Calculated properties

Formula; Symmetry; Theory; Long-wavelength index of refraction; High-frequency dielectric constant; 589 nm refractive index; Δn(λ → ∞); Birefringence Δn at 589 nm; Vd
hexagonal CsTlY2S4; P-6m2; r2SCAN+rVV10 shifted to the HSE06 gap; 2.36; 5.58; 2.49; 0.018; 0.023; 13